Computed values

| formula | symmetry | system | theory | V/N [Å^3/atom] |
|---|---|---|---|---|
| orthorhombic Ta$_{4}$IrCd$_{3}$ | Pmmm, orthorhombic | - | HSE06 | 18 |
| orthorhombic Ag$_{5}$Cu$_{3}$ | Amm2, orthorhombic | +1.6% uniaxial strain along [010] | r²SCAN | 15 |
| triclinic Cu$_{2}$HgGeSe$_{2}$Te$_{2}$ | P1, triclinic | - | r²SCAN | 26 |
| orthorhombic MgCu$_{2}$SnTe$_{4}$ | Amm2, orthorhombic | - | PBEsol | 29 |